Simulation summary

| Crystal | Symmetry | Functional | Remark | Magnetic moment [μ_B/atom] |
|---|---|---|---|---|
| intermetallic Pt2Cu3 | R-3m | r²SCAN+rVV10 | - | 0.00 |
| Tl3NbO4 | P63 | r²SCAN | - | 0.00 |
| titanium tin oxide TiSn7O16 | C2 | r²SCANh | - | 0.00 |
| intermetallic Fe13Ir3 | P4/mmm | r²SCAN | - | 2.42 |
| barium lanthanum cobalt oxide Ba2La2Co4O11 | Pmmm | HSE06 | - | 0.00 |
| K3NaW2O8 | C2/c | r²SCAN+rVV10 | - | 0.00 |
| intermetallic LiPdAg3 | C2/c | r²SCAN+rVV10 | - | 0.00 |
| lead bismuth aluminum telluride Pb7BiAl16Te32 | I422 | HSEsol | the magnetic order is undecided | 0.02 |
| Mg31AuC48 | Cm | r²SCAN | - | 0.00 |
| mercury cadmium iron oxide Hg11Cd12FeO24 | C2/m | r²SCANh | the magnetic order is undecided | 0.08 |
| Ca4NF5 | P2/m | r²SCAN+rVV10 | - | 0.00 |
| SrAg2SiS4 | I-42m | r²SCAN | - | 0.00 |
| Pu2Ni2In | P4/mbm | r²SCAN | - | 0.00 |
| Ba4Zr3TiO12 | P4/mmm | r²SCAN+rVV10 | - | 0.00 |
| AlTeI | P2_1/c | r²SCAN+rVV10 | - | 0.00 |
| CdAlBiTe | R3m | r²SCAN+rVV10 | - | 0.00 |